| Crystal | System | Theory | Remark | 298 K reaction enthalpy [eV] |
|---|---|---|---|---|
| reaction 2 WOF4(g) + 3/2 SiH4(g) → W(s) + WO2F2(g) + 3/2 SiF4(g) + 3 H2(g) | - | ωB97M-V with measured sublimation enthalpies | this method missed its lab check | -5.50 |
| the reaction Ir(C2H4)2(acac)(g) → Ir(s) + C2H4(g) + 5/2 C2H2(g) + 2 CO(g) + 3 H2(g) | acac: acetylacetonate | ωB97M-V with measured sublimation enthalpies | this method missed its lab check | 6.96 |